Computed values

Calculations on the Rh-Cu-Pb compound Rh2CuPb [No. 225] with r2SCAN meta-GGA yield an average energy of the filled Cu d states of -2.30 eV.
Calculations on the La-Cu-Sn compound La3Cu4Sn4 [No. 71] with r2SCAN meta-GGA yield an average energy of the filled Cu d states of -2.77 eV.
With r2SCAN meta-GGA, we obtain for the Pd-Cu compound Pd9Cu7 [No. 221] an average energy of the filled Cu d states of -2.00 eV.
With r2SCAN meta-GGA, we obtain for FePt2Cu [P4/mmm] an average energy of the filled Cu d states of -2.84 eV.
Calculations on the Sc-Rh-Cu compound ScRh2Cu [No. 225] with r2SCAN meta-GGA yield an average energy of the filled Cu d states of -2.38 eV.
With r2SCAN meta-GGA, we obtain for Heusler Rh2CuSn [Fm-3m] an average energy of the filled Cu d states of -2.32 eV.
Calculations on PdPt2Cu [P4/mmm] with r2SCAN meta-GGA yield an average energy of the filled Cu d states of -2.25 eV.